Computed values

According to DFT-r2SCAN, polar orthorhombic (Pca21) ZrO2 with Al on 12.5% of the cation sites and Ta on 12.5% of the cation sites (stress-free, one quasi-random Zr24Al4Ta4O64 cell, single domain, axis 1 the long one and 3 along the polarization as counted from fluorite) (remark: not checked against measurements) has a C11 of 186 GPa, a C22 of 350 GPa, a C33 of 340 GPa, a C23 of 118 GPa, a C13 of 37 GPa and a C12 of 76 GPa.

At the DFT-r2SCAN level, polar orthorhombic (Pca21) Hf0.5Zr0.5O2 with Mg on 6.25% of the cation sites and compensating vacancies on 3.12% of the O sites ((001) film, +2% biaxial strain, Hf15Zr15Mg2O62 SQS cell, single domain, axis 1 = long axis, axis 3 ∥ P (fluorite reference)) (remark: not checked against measurements) shows a C11 of 230 GPa, a C22 of 345 GPa, a C33 of 358 GPa, a C23 of 109 GPa, a C13 of 68 GPa and a C12 of 66 GPa.

According to DFT (LDA), Mg and Ti co-doped wurtzite GaN (25% and 25% of cation sites, respectively) (fully relaxed, single Ga24Mg12Ti12N48 SQS, single domain) (remark: not checked against measurements) has a C11 of 281 GPa, a C12 of 136 GPa, a C13 of 120 GPa, a C33 of 244 GPa and a C44 of 74 GPa.

At the DFT-r2SCAN level, oxygen-deficient, aluminum-doped HfO2 in the polar Pca21 structure (compensating vacancies on 1.56% of O sites, dopants on 6.25% of cation sites and filling adjacent cation layers one by one along the c axis) (unstressed Hf30Al2O63 supercell, single-domain, long axis labelled 1, positive 3 along the polarization relative to the fluorite parent phase) (remark: not checked against measurements) shows a C11 of 313 GPa, a C22 of 398 GPa, a C33 of 394 GPa, a C23 of 127 GPa, a C13 of 82 GPa and a C12 of 122 GPa.

At the DFT-HSE06 level, lanthanum- and yttrium-doped Pca2_1 HfO2 with the two dopants on 6.25% and 6.25% of the cation sites respectively and 3.12% of the O sites vacant for charge compensation (fully relaxed (zero stress), one Hf28La2Y2O62 SQS realization, single ferroelectric domain, Voigt axes 1 ∥ long lattice vector and 3 ∥ P counted from fluorite) (remark: not checked against measurements) shows a C11 of 341 GPa, a C22 of 388 GPa, a C33 of 389 GPa, a C23 of 132 GPa, a C13 of 108 GPa and a C12 of 138 GPa.

At the DFT-PBEsol level, wurtzite AlN doped with 16.7% Sc on the cation sites (single-domain (0001) epitaxial film, -3% biaxial strain, alloy modeled by one Al40Sc8N48 SQS) (remark: not checked against measurements) shows a C11 of 366 GPa, a C12 of 173 GPa, a C13 of 130 GPa, a C33 of 346 GPa and a C44 of 82 GPa.

At the DFT (LDA) level, polar orthorhombic (Pca21) ZrO2 with Mg on 3.12% of the cation sites and compensating vacancies on 1.56% of the O sites ((001) film at +3% biaxial strain, one quasi-random Zr31MgO63 cell, single domain, axis 1 the long one and 3 along the polarization as counted from fluorite) (remark: not checked against measurements) shows a C11 of 233 GPa, a C22 of 339 GPa, a C33 of 322 GPa, a C23 of 104 GPa, a C13 of 74 GPa and a C12 of 61 GPa.

According to DFT-r2SCAN, polar orthorhombic (Pca21) ZrO2 with Ca on 3.12% of the cation sites and compensating vacancies on 1.56% of the O sites ((111) film at +3% biaxial strain, one quasi-random Zr31CaO63 cell, single domain, axis 1 the long one and 3 along the polarization as counted from fluorite) (remark: not checked against measurements; the polar phase is strongly distorted) has a C11 of 188 GPa, a C22 of 340 GPa, a C33 of 353 GPa, a C23 of 101 GPa, a C13 of 41 GPa and a C12 of 58 GPa.

At the DFT-r2SCAN level, wurtzite ZnO with Cd on 25% of the cation sites ((0001) film at +3% biaxial strain, one quasi-random Zn36Cd12O48 cell, single domain) (remark: not checked against measurements) shows a C11 of 179 GPa, a C12 of 108 GPa, a C13 of 99 GPa, a C33 of 129 GPa and a C44 of 38 GPa.

At the DFT (LDA) level, polar orthorhombic (Pca21) Hf0.5Zr0.5O2 with La on 6.25% of the cation sites and compensating vacancies on 1.56% of the O sites ((001) film, -1% biaxial strain, Hf15Zr15La2O63 SQS cell, single domain, axis 1 = long axis, axis 3 ∥ P (fluorite reference)) (remark: not checked against measurements) shows a C11 of 406 GPa, a C22 of 371 GPa, a C33 of 381 GPa, a C23 of 138 GPa, a C13 of 140 GPa and a C12 of 174 GPa.

At the DFT-r2SCAN level, Pca2₁ ZrO2 (coherently strained (101) film, +3% biaxial, single ferroelectric domain, 1-axis long, 3-axis parallel to the fluorite-referenced polarization) (remark: not checked against measurements) shows a C11 of 120 GPa, a C22 of 305 GPa, a C33 of 333 GPa, a C23 of 63 GPa, a C13 of -1 GPa and a C12 of -25 GPa.

According to DFT-r2SCAN, wurtzite AlN with Ga on 8.33% of the cation sites and La on 8.33% of the cation sites (stress-free, one quasi-random Al40Ga4La4N48 cell, single domain) (remark: not checked against measurements) has a C11 of 333 GPa, a C12 of 133 GPa, a C13 of 106 GPa, a C33 of 333 GPa and a C44 of 92 GPa.

According to DFT-PBEsol, Zn and Ta co-doped wurtzite AlN (4.17% and 2.08% of cation sites, respectively) (fully relaxed, single Al45Zn2TaN48 SQS, single domain) (remark: not checked against measurements) has a C11 of 363 GPa, a C12 of 136 GPa, a C13 of 110 GPa, a C33 of 335 GPa and a C44 of 105 GPa.

At the DFT-HSE06 level, Li and P co-doped wurtzite AlN (8.33% and 8.33% of cation sites, respectively) (fully relaxed, single Al40Li4P4N48 SQS, single domain) (remark: not checked against measurements) shows a C11 of 354 GPa, a C12 of 124 GPa, a C13 of 101 GPa, a C33 of 290 GPa and a C44 of 111 GPa.

According to DFT-HSE06, polar orthorhombic (Pca21) HfO2 with Nb on 6.25% of the cation sites and N on 3.12% of the anion sites (fully relaxed (zero stress), one Hf30Nb2O62N2 SQS realization, single ferroelectric domain, Voigt axes 1 ∥ long lattice vector and 3 ∥ P counted from fluorite) (remark: not checked against measurements) has a C11 of 361 GPa, a C22 of 420 GPa, a C33 of 419 GPa, a C23 of 133 GPa, a C13 of 100 GPa and a C12 of 132 GPa.

According to DFT-PBEsol, Ca and Nb co-doped wurtzite GaN (16.7% and 8.33% of cation sites, respectively) (fully relaxed, single Ga36Ca8Nb4N48 SQS, single domain) (remark: not checked against measurements) has a C11 of 248 GPa, a C12 of 117 GPa, a C13 of 102 GPa, a C33 of 236 GPa and a C44 of 63 GPa.

At the DFT (LDA) level, Ce-alloyed polar Pca2₁ Hf0.5Zr0.5O2 with Ce on 12.5% of cation sites ((111) film, -2% biaxial strain, Hf14Zr14Ce4O64 SQS cell, single domain, axis 1 = long axis, axis 3 ∥ P (fluorite reference)) (remark: not checked against measurements) shows a C11 of 417 GPa, a C22 of 411 GPa, a C33 of 394 GPa, a C23 of 156 GPa, a C13 of 161 GPa and a C12 of 186 GPa.

At the DFT-PBEsol level, polar orthorhombic (Pca21) Hf0.5Zr0.5O2 with La on 6.25% of the cation sites and compensating vacancies on 1.56% of the O sites (fully relaxed (zero stress), one Hf15Zr15La2O63 SQS realization, single ferroelectric domain, Voigt axes 1 ∥ long lattice vector and 3 ∥ P counted from fluorite) (remark: not checked against measurements) shows a C11 of 344 GPa, a C22 of 352 GPa, a C33 of 352 GPa, a C23 of 122 GPa, a C13 of 111 GPa and a C12 of 137 GPa.

According to DFT-r2SCAN, wurtzite ZnO doped with 41.7% Mg on the cation sites (fully relaxed, single Zn28Mg20O48 SQS, single domain) (remark: not checked against measurements) has a C11 of 206 GPa, a C12 of 117 GPa, a C13 of 104 GPa, a C33 of 190 GPa and a C44 of 45 GPa.

At the DFT (LDA) level, Zn and Ti co-doped wurtzite AlN (8.33% and 8.33% of cation sites, respectively) (single-domain (0001) epitaxial film, -2% biaxial strain, alloy modeled by one Al40Zn4Ti4N48 SQS) (remark: not checked against measurements) shows a C11 of 394 GPa, a C12 of 174 GPa, a C13 of 128 GPa, a C33 of 377 GPa and a C44 of 94 GPa.

At the DFT-r2SCAN level, polar orthorhombic (Pca21) ZrO2 with Ta on 6.25% of the cation sites and N on 3.12% of the anion sites (fully relaxed (zero stress), one Zr30Ta2O62N2 SQS realization, single ferroelectric domain, Voigt axes 1 ∥ long lattice vector and 3 ∥ P counted from fluorite) (remark: not checked against measurements) shows a C11 of 346 GPa, a C22 of 390 GPa, a C33 of 389 GPa, a C23 of 128 GPa, a C13 of 99 GPa and a C12 of 129 GPa.

According to DFT (LDA), wurtzite AlN doped with 8.33% Lu on the cation sites (single-domain (0001) epitaxial film, -1% biaxial strain, alloy modeled by one Al44Lu4N48 SQS) (remark: not checked against measurements) has a C11 of 373 GPa, a C12 of 158 GPa, a C13 of 125 GPa, a C33 of 343 GPa and a C44 of 102 GPa.

According to DFT-PBEsol, polar orthorhombic (Pca21) HfO2 with La on 12.5% of the cation sites and compensating vacancies on 3.12% of the O sites ((001) film at -2% biaxial strain, one quasi-random Hf28La4O62 cell, single domain, axis 1 the long one and 3 along the polarization as counted from fluorite) (remark: not checked against measurements; the polar phase is strongly distorted) has a C11 of 336 GPa, a C22 of 372 GPa, a C33 of 397 GPa, a C23 of 149 GPa, a C13 of 135 GPa and a C12 of 161 GPa.

According to DFT-PBEsol, wurtzite AlN with Mg on 25% of the cation sites and Zr on 25% of the cation sites, with the dopants filling adjacent basal planes in turn (stress-free, Al24Mg12Zr12N48 cell, single domain) (remark: not checked against measurements) has a C11 of 254 GPa, a C12 of 108 GPa, a C13 of 116 GPa, a C33 of 215 GPa and a C44 of 56 GPa.

According to r²SCAN+rVV10, Ti-alloyed polar Pca2₁ ZrO2 with Ti on 6.25% of cation sites ((001) film, -3% biaxial strain, Zr30Ti2O64 SQS cell, single domain, axis 1 = long axis, axis 3 ∥ P (fluorite reference)) (remark: not checked against measurements) has a C11 of 470 GPa, a C22 of 382 GPa, a C33 of 411 GPa, a C23 of 158 GPa, a C13 of 143 GPa and a C12 of 216 GPa.

According to r²SCAN+rVV10, wurtzite Al0.75Sc0.25N doped with 33.3% Ga on the cation sites (fully relaxed, single Al20Ga16Sc12N48 SQS, single domain) (remark: not checked against measurements) has a C11 of 318 GPa, a C12 of 145 GPa, a C13 of 125 GPa, a C33 of 265 GPa and a C44 of 93 GPa.

At the DFT-HSE06 level, gadolinium- and titanium-doped Pca2_1 ZrO2 with the two dopants on 6.25% and 3.12% of the cation sites respectively and 1.56% of the O sites vacant for charge compensation (fully relaxed (zero stress), one Zr29Gd2TiO63 SQS realization, single ferroelectric domain, Voigt axes 1 ∥ long lattice vector and 3 ∥ P counted from fluorite) (remark: not checked against measurements) shows a C11 of 266 GPa, a C22 of 359 GPa, a C33 of 365 GPa, a C23 of 106 GPa, a C13 of 65 GPa and a C12 of 90 GPa.

At the DFT (LDA) level, B and La co-doped wurtzite AlN (4.17% and 4.17% of cation sites, respectively) (fully relaxed, single Al44B2La2N48 SQS, single domain) (remark: not checked against measurements) shows a C11 of 359 GPa, a C12 of 144 GPa, a C13 of 117 GPa, a C33 of 354 GPa and a C44 of 102 GPa.

At the DFT-PBEsol level, w-ZnO with 12.5% La and 6.25% compensating vacancies on the cation sublattice (fully relaxed, single Zn39La6O48 SQS, single domain) (remark: not checked against measurements) shows a C11 of 151 GPa, a C12 of 99 GPa, a C13 of 86 GPa, a C33 of 162 GPa and a C44 of 31 GPa.

According to DFT (LDA), wurtzite GaN with O on 6.25% of the anion sites and compensating vacancies on 2.08% of the cation sites (stress-free, Ga47N45O3 cell, single domain) (remark: not checked against measurements) has a C11 of 348 GPa, a C12 of 132 GPa, a C13 of 97 GPa, a C33 of 384 GPa and a C44 of 91 GPa.

At the DFT-PBEsol level, the polar Pca2₁ phase of ZrO2 with 6.25 cat.% Ga and 6.25 cat.% Ta (fully relaxed (zero stress), one Zr28Ga2Ta2O64 SQS realization, single ferroelectric domain, Voigt axes 1 ∥ long lattice vector and 3 ∥ P counted from fluorite) (remark: not checked against measurements) shows a C11 of 321 GPa, a C22 of 360 GPa, a C33 of 365 GPa, a C23 of 123 GPa, a C13 of 97 GPa and a C12 of 123 GPa.

According to DFT-PBEsol, wurtzite AlN doped with 8.33% Sc on the cation sites (single-domain (0001) epitaxial film, 0% biaxial strain, alloy modeled by one Al44Sc4N48 SQS) (remark: not checked against measurements) has a C11 of 352 GPa, a C12 of 140 GPa, a C13 of 117 GPa, a C33 of 303 GPa and a C44 of 106 GPa.